Computed values

Compound & Space group & Theory & K0 [GPa] \\
\hline
orthorhombic AuPt3O6 & No. 65 & r2SCAN & 222 \\
Ba3ScZn4 & P4/mmm & r2SCAN & 31 \\